Calculated properties

S-doped Σ5 (210)[001] symmetric tilt grain boundary of bcc W, site of lowest segregation energy, one solute atom per 0.90 nm² by r2SCAN → shortest S-W distance from the solute 2.37 Å, Bader charge of the S solute -1.20 e, Voronoi volume of the S solute 15.1 Å³